BaSr₃Zn₂ (P4mm, tetragonal)
functional: r2SCAN meta-GGA
remark: metallic, and in good metals electrons carry most of the heat
electronic thermal conductivity by Wiedemann Franz at 300 K: 19 W/(m K)
bulk over shear modulus: 1.51
longitudinal sound speed: 3.02 km/s
transverse sound speed: 1.79 km/s
mean sound speed: 1.98 km/s
Debye temperature: 174 K
minimum lattice thermal conductivity: 0.32 W/(m K)

SmO(OH) (P2₁/m, monoclinic)
functional: HSE06 hybrid DFT
remark: 4f levels left out
computed band gap: 5.47 eV

Zr₂CS MAX phase
functional: r2SCAN meta-GGA
field gradient Vzz (Zr): 0.79 ×10²¹ V/m²
field gradient's asymmetry (Zr): 0.00
quadrupole coupling size (Zr): 3.38 MHz
highest NQR line (Zr): 1.01 MHz
field gradient Vzz (C): 0.42 ×10²¹ V/m²
field gradient's asymmetry (C): 0.00

BaIr₂GeAs (I4mm, tetragonal)
functional: r2SCAN meta-GGA
resistivity times mean free path along worst axis: 27.8 ×10⁻¹⁶ Ω m²

Pu₃Au₄Al₂ (C2/m, monoclinic)
functional: r2SCAN meta-GGA
states at Fermi level with spin-orbit coupling: 1.02 per eV per atom

Fr₂KAuF₆ (Fm3̄m, cubic)
functional: r2SCAN meta-GGA
sizes of spin moments (with spin-orbit coupling, Au): 1.00 μB

Li₂FeCrO₄ (P1̄, triclinic)
functional: r2SCAN+U
computed band gap: 1.79 eV

K₂Mg₃S₄ (P2/c, monoclinic)
functional: r2SCAN+rVV10
electrons per atom (filled shells, K 3p): 6.0
band centre from the valence band top (filled shells, K 3p): -12.82 eV
electrons per atom (filled shells, S 3p): 5.4
band centre from the valence band top (filled shells, S 3p): -1.22 eV

C₃₀H₃₀N₆O₄ (P1̄, triclinic)
functional: r2SCAN+rVV10 shifted to the HSE06 gap
refractive index at 589 nm (at 15° from c): 0.30
refractive index at 589 nm (at 18° from a): 1.25
refractive index at 589 nm (at 35° from b): 2.07

LiRuO₄ (Cmcm, orthorhombic)
functional: HSE06 hybrid DFT
sizes of the largest moments within atomic spheres (Ru): 0.39 μB
sizes of the largest moments within atomic spheres (O): 0.11 μB

Ca₂LaCu₂GaO₇ (Ima2, orthorhombic)
functional: r2SCAN+U
field gradient Vzz (Ga): -7.77 ×10²¹ V/m²
field gradient's asymmetry (Ga): 0.43
quadrupole coupling size (Ga): 32.1 MHz
highest NQR line (Ga): 16.5 MHz

AgCuGeSe₃ (Cc, monoclinic)
functional: r2SCAN meta-GGA
field gradient Vzz (Ag): -3.02 ×10²¹ V/m²
field gradient's asymmetry (Ag): 0.44
field gradient Vzz (Cu): 3.42 ×10²¹ V/m²
field gradient's asymmetry (Cu): 0.47
quadrupole coupling size (Cu): 18.2 MHz
highest NQR line (Cu): 9.41 MHz

Hf₄CoGa (I422, tetragonal)
functional: r2SCAN meta-GGA
electrons per atom (filled shells, Ga 4p): 2.6
band centre from the Fermi level (filled shells, Ga 4p): -2.68 eV

ZnMnTeSe (R3m, rhombohedral)
functional: HSE06 hybrid DFT
computed band gap: 2.63 eV

Ni(O₂)F (C222₁, orthorhombic)
functional: r2SCAN+U
states at the Fermi level: 0.12 per eV per atom

Zr4Co3In16 (P4/mmm)
functional: r2SCAN meta-GGA
nearest neighbours (Co–In): 2.44 Å
nearest neighbours (In–In): 2.86 Å
nearest neighbours (Zr–In): 3.13 Å

Li₄AgCu₃F₁₂ (Im3̄, cubic)
functional: r2SCAN+U
magnetisation: 0.12 T
spin polarisation at Fermi level: 100 %

Rh₂NbSi (P4/mmm, tetragonal)
functional: r2SCAN meta-GGA
unscreened plasma energy of free electrons: 5.22 eV
least unscreened plasma energy over polarisations: 4.76 eV
lowest plasmon: 21.43 eV
sunlight absorbed by an opaque piece: 44 %
daylight through a 10 nm film: 23 %
width of hyperbolic range: 0.00 eV

VRhSn (F4̄3m, cubic)
functional: r2SCAN meta-GGA
bulk over shear modulus: 3.18
longitudinal sound speed: 5.26 km/s
transverse sound speed: 2.48 km/s
mean sound speed: 2.79 km/s
Debye temperature: 316 K
minimum lattice thermal conductivity: 0.82 W/(m K)

Ag₂AuSn (I4̄m2, tetragonal)
functional: r2SCAN meta-GGA
states at the Fermi level per eV per atom of its element (Ag 4d): 0.035
states at the Fermi level per eV per atom of its element (Au 5d): 0.058
states at the Fermi level per eV per atom of its element (Sn 5s): 0.047
states at the Fermi level per eV per atom of its element (Sn 5p): 0.41

ThPtAs (P3m1, trigonal)
functional: r2SCAN meta-GGA
states at Fermi level with spin-orbit coupling: 0.58 per eV per atom

Y₅PdZn₄ (P4/mmm, tetragonal)
functional: r2SCAN meta-GGA
colour CIELAB (L*): 74
colour CIELAB (a*): 0.00
colour CIELAB (b*): 2
colour CIELAB (C*): 2

FeNi₁₄Ru (Amm2, orthorhombic)
functional: r2SCAN meta-GGA
site moments (Fe): 3.09 μB
site moments (Ru): 1.09 μB

orthorhombic KGdF₄
functional: r2SCAN meta-GGA
electrons per atom (filled shells, K 3p): 6.0
band centre from the valence band top (filled shells, K 3p): -9.23 eV
electrons per atom (filled shells, Gd 5d): 0.9
band centre from the valence band top (filled shells, Gd 5d): -2.24 eV
electrons per atom (filled shells, Gd 4f): 7.0
band centre from the valence band top (filled shells, Gd 4f): -0.76 eV